Calculated properties

* CdI2-type SiS2 (P-3m1), Mg substituting for Si, 6.25% Mg: rVV10 calculated max. energy gap near EF 1.171 eV, calculated HOMO-LUMO energy gap ΔEHL 0.000 eV